crystal; system; theory; net spin on all the In atoms [electrons]; net spin on all the Mo atoms [electrons]; net spin on all the N atoms [electrons]; net spin on all the O atoms [electrons]
bixbyite In2O3; molybdenum-nitrogen pair (Mo_In–N_O), S = 1/2 center of charge +1 and roughly C1 symmetry, on the In site coordinated by 6 O at 2.19 Å on average; DD-PBE0 on HSE06 geometries; 0.03; 0.88; -0.06; 0.16